First-principles data

- gas-phase dissociative electron capture by [TiF₄(py)] producing F⁻ and neutral [TiF₃(py)], py: pyridine: ωB97M-V//ωB97X-D3(BJ) (remark: not checked against measurements) thermochemical threshold energy at 0 K 1.87 eV
- the gas-phase dissociative electron attachment e⁻ + SiH(OH)2 → SiH(OH)⁻ + OH: CCSD(T)//ωB97X-D3(BJ) (remark: not checked against measurements) thermochemical threshold energy at 0 K 3.62 eV